Calculated properties

Task: estimate the HSEsol result for LiThAgAs2 [P3m1].
Answer: volume 22 Å³/atom

Task: estimate the r2SCAN+rVV10 result for NdSb2 [Cmce].
Answer: volume 29 Å³/atom

Q: What does HSE06 give for MoGeAs [#8]?
A: The volume is 17 Å³/atom.

Task: estimate the r2SCANh result for Ga2Se5 [#87].
Answer: volume 25 Å³/atom